Simulation summary

* Ca3Pt4Ga2 (C2/m), (010) surface, 6.4 Å film: HSE06 calculated bandgap 0.0 eV
* Bi2Sr5O2 (P4/mmm), Cl atom occupying an O lattice site (ClO), 1 in every 8 substituted: OFR2 calculated largest energy gap near the Fermi level 0.963 eV, calculated occupied-unoccupied gap 0.000 eV
* CaSrPbBaTe4 (P2/m): rev-vdW-DF2 (remark: doubtful: it includes the strain energy of another functional's geometry) mixing enthalpy with respect to P2/m Ba2SrCaTe4 and P2/m Pb2SrCaTe4 19.55 meV/atom
* ZrPtNi3Pd (R3m): LDA (remark: doubtful: the cell and its end members may not have kept one structure) mixing enthalpy with respect to F-43m ZrPtNi4 and F-43m ZrPtPd4 14.80 meV/atom
* InZnRhSr (R3m), neutral Rh antisite on the In site (RhIn), 32 atoms/cell: SOGGA11 (remark: doubtful: the average over energy may be far from the value at the Fermi level itself, and can even change the other way) DOS within ~0.4 eV of E_F 0.602 states/eV per atom
* Mo2Ti2S5Se3 (P3m1), neutral Se-site vacancy (VSe) (site 1 of 3), 36 atoms/cell: r2SCAN+D3(BJ) DOS within ~0.4 eV of E_F 0.313 states/eV per atom
* In2AgAu6 (P4_2/mnm), (100) facet, 17.8-Å-thick slab: HSE06 DOS within ~0.2 eV of E_F 0.266 states/eV per atom
* Sn3Ru4Sc (I4/mmm), (100) facet, 11.2-Å-thick slab: SOGGA (remark: doubtful: it includes the strain energy of another functional's geometry) surface energy 1.9 J/m2
* Ni5TiSi (P4/mmm), Ag atom occupying a Ni lattice site (AgNi) (12-fold site), 1 in every 20 substituted: r2SCAN+rVV10 substitution energy E_sub 1.8 eV
* BiCuCa, (110) film, about 9 Å thick, with magnesium in place of the outermost calcium: HSEsol ionisation energy 4.2 eV
* HfSiC2 (Pmc2_1), (010) facet, 12.4-Å-thick slab: HSE06 surface energy 2.2 J/m2
* Mg3La3Pd2In (P-62m): MS-B86bl DOS within ~0.2 eV of E_F 0.633 states/eV per atom
* Ni2ZrLaGe2 (P-3m1), (11-20) facet, 4.2-Å-thick slab: r²SCAN mean NN distance 2.522 Å, slab thickness between the outermost nuclei 2.263 Å, minimum distance between any two atoms 2.421 Å
* calcium metaplumbate (Pnma), (001) facet, 8.5-Å-thick slab: MACE-MPA-0 (machine-learned potential) surface energy 0.9 J/m2
* rock-salt thorium nitride (Fm-3m), (001) facet, 10.2-Å-thick slab: HISS calculated bandgap 0.0 eV
* CuAg2 (C2/m), Pd atom occupying an Ag lattice site (PdAg) (site 3 of 3), 1 in every 24 substituted: SG4 (remark: doubtful: it includes the strain energy of another functional's geometry) substitution energy E_sub -0.2 eV
* Y3GeTe2 (P-3m1), neutral B interstitial (B_i), relative to the pure elements, supercell of 24 atoms: r2SCAN+SOC formation enthalpy 2.8 eV
* Cd6Te5Se (I222): bond-order (force field) (remark: doubtful: it relaxed to a cell whose proportions differ from the given one's by over 8%) isotropic shear modulus μ (Hill approximation) 17.17 GPa, polycrystalline Young's modulus (Hill) 45.60 GPa, highest Γ-point phonon frequency of the simulation cell 253.1 cm^-1, mixing enthalpy with respect to P3121 CdTe and P3121 CdSe -14.97 meV/atom, Poisson's ratio (Hill) 0.328, v_L (polycrystal) 3.155 km/s
* Zn2HgPbTe4 (Pmm2), neutral interstitial Te (Te_i), relative to the pure elements, supercell of 32 atoms: r2SCAN+rVV10+SOC (remark: doubtful: it includes the strain energy of another functional's geometry) formation enthalpy 0.5 eV
* Cd4MgSeTe4 (Cm): TM (remark: doubtful: it includes the strain energy of another functional's geometry) formation energy per atom -0.5 eV per atom
* ScCsS2 (P6_3/mmc), (11-20) facet, 3.8-Å-thick slab: SOGGA EA 2.1 eV
* AlSc2N3 (I4/mmm): PET-OMat-S+D3(BJ) (machine-learned potential) incompressibility 216 GPa
* PbSnTi2Ta4 (C2): GGA-PBEsol calculated bandgap 0.0 eV
* HfCs2Cl4Br2 (C2/m): TM calculated bandgap 3.8 eV
* LaAu2ZnGa (I-4m2): HSE06 DOS within ~0.4 eV of E_F 0.507 states/eV per atom
* Al3Zn (C2/m): PET-OMat-S (machine-learned potential) atomic volume 16 Å³/atom
* Sn2ZrSc3N2 (P3m1), Mo atom occupying a Zr lattice site (MoZr), 1 in every 4 substituted: MACE-MPA-0 (machine-learned potential) substitution energy E_sub 1.8 eV
* Rb2PdI6 (Fm-3m), (111) surface, 6.4 Å film: HSEsol ionisation energy 6.2 eV
* RuPS (P21/c), (001) surface, 5.4 Å film: BLYP (remark: doubtful: it includes the strain energy of another functional's geometry) surface energy 0.6 J/m2
* BiSc2O2 (I4/mmm), (101) facet, 10.5-Å-thick slab: HSE06 calculated bandgap 0.0 eV
* Cu2SiS3 (Cmc2_1), Pd atom occupying a Cu lattice site (PdCu), 1 in every 12 substituted: AK13 total spin magnetic moment of the cell 0.994 μB, largest on-site spin moment 0.482 μB
* BaY2O4 (Cmcm), F substituting for O (next to 2 Y), 1 in 16: HSE06 calculated largest energy gap near the Fermi level 4.159 eV, calculated occupied-unoccupied gap 0.000 eV